Calculated properties

Task: estimate the DFT-PBE result for Fe2Si5 (space group #123).
Answer: N(E) within ~0.4 eV of EF 0.394 states/eV per atom

Task: estimate the DFT (LDA) result for MnFePtNi (space group Pmmm) (-2.4% biaxial strain in the (001) plane).
Answer: N(E) within ~0.4 eV of EF 1.153 states/eV per atom, max. atomic spin moment ms 2.556 Bohr magnetons, strain energy Es 14.95 meV atom⁻¹ and average in-plane stress (tensile positive) -8.757 GPa

Task: estimate the DFT (r2SCAN) result for WAlN2 (space group #187).
Answer: N(E) within ~0.4 eV of EF 0.345 states/eV per atom

Q: What does PBEsol+SOC give for WTa6Ge7 (space group #12)?
A: The N(E) within ~0.4 eV of EF is 0.559 states/eV per atom.

Task: estimate the DFT-PBEsol result for Al3Zr3C5 (space group #194).
Answer: N(E) within ~0.4 eV of EF 0.094 states/eV per atom

Task: estimate the DFT (r2SCAN) result for Ti5HfC3N3 (space group #8) ((100) in-plane biaxial strain of +2.4%).
Answer: N(E) within ~0.4 eV of EF 0.309 states/eV per atom, strain energy Es 20.87 meV atom⁻¹ and average in-plane stress (tensile positive) 12.96 GPa

Q: What does PBE+D3 give for Al3In3N4P2 (space group #156)?
A: The N(E) within ~0.4 eV of EF is 0.200 states/eV per atom.

Q: What does revPBE give for Ru3WO8 (space group #65)?
A: The N(E) within ~0.4 eV of EF is 0.553 states/eV per atom.

Q: What does DFT (LDA) give for GaSn11 (space group Cm)?
A: The N(E) within ~0.4 eV of EF is 0.434 states/eV per atom.

Task: estimate the DFT-PBEsol result for Zr3TiN4 (space group Imma).
Answer: N(E) within ~0.4 eV of EF 0.376 states/eV per atom and energy difference ΔE with respect to the P4/mmm ordered configuration -0.127 meV atom⁻¹

Task: estimate the DFT-PBEsol result for Al4Ti8CN3 (space group #10) (remark: doubtful: the average over energy may be far from the value at the Fermi level itself, and can even change the other way).
Answer: N(E) within ~0.4 eV of EF 0.446 states/eV per atom

Q: What does DFT-PBEsol give for Co8AlW2Ti (space group #156)?
A: The N(E) within ~0.4 eV of EF is 1.356 states/eV per atom, the spin polarization near EF is -5.22 % and the max. atomic spin moment ms is 0.698 Bohr magnetons.

Task: estimate the DFT (r2SCAN) result for Zr4S5Se3 (space group Pm) (on the lattice of Pt4S5Se3).
Answer: N(E) within ~0.4 eV of EF 0.216 states/eV per atom

Q: What does DFT-PBE give for Ti2HfN3 (space group #11)?
A: The N(E) within ~0.4 eV of EF is 0.403 states/eV per atom, the energy difference ΔE with respect to the P2/m ordered configuration is -6.545 meV atom⁻¹, the Hill-averaged shear modulus GH is 166.7 GPa, the polycrystalline Young's modulus (Hill) is 411.7 GPa, the highest Gamma-point phonon wavenumber of the calculated cell is 588.2 cm-1 and the VRH Poisson's ratio is 0.235.

Task: estimate the DFT (r2SCAN) result for CoNi4Si10 (space group Immm).
Answer: N(E) within ~0.4 eV of EF 0.182 states/eV per atom

Q: What does DFT (r2SCAN) give for AlNbHfC (space group #156)?
A: The N(E) within ~0.4 eV of EF is 0.315 states/eV per atom.

Q: What does optB86b-vdW give for MgNaPO3 (space group #15) (using the NaMgBO3 cell parameters)?
A: The N(E) within ~0.4 eV of EF is 0.151 states/eV per atom.

Task: estimate the DFT-PBE result for RhRu5 (space group #25) ((001) in-plane biaxial strain of +2%).
Answer: N(E) within ~0.4 eV of EF 0.982 states/eV per atom, strain energy Es 21.16 meV atom⁻¹ and average in-plane stress (tensile positive) 11.67 GPa

Q: What does r²SCAN+rVV10 give for Mo2CoNiP2 (space group P-62m)?
A: The N(E) within ~0.4 eV of EF is 0.566 states/eV per atom.

Task: estimate the DFT-PBE result for Pb2CGe (space group #8).
Answer: N(E) within ~0.4 eV of EF 0.342 states/eV per atom

Task: estimate the DFT-PBEsol result for Sn3V3P8 (space group P-6) (at 1 GPa).
Answer: N(E) within ~0.4 eV of EF 0.603 states/eV per atom, spin polarization near EF 12.64 % and max. atomic spin moment ms 0.387 Bohr magnetons

Task: estimate the DFT-PBEsol result for Zr2SSe2Te (space group #156) (uniaxial strain ∥ [1-100]: +2%).
Answer: N(E) within ~0.4 eV of EF 0.457 states/eV per atom

Q: What does DFT-PBEsol give for Pb3Sr2BaO9 (space group #123) (remark: doubtful)?
A: The N(E) within ~0.4 eV of EF is 0.094 states/eV per atom.

Q: What does DFT-PBE give for MnOTe (space group #44) ((001) in-plane biaxial strain of -1%)?
A: The N(E) within ~0.4 eV of EF is 0.372 states/eV per atom and the max. atomic spin moment ms is 3.148 Bohr magnetons.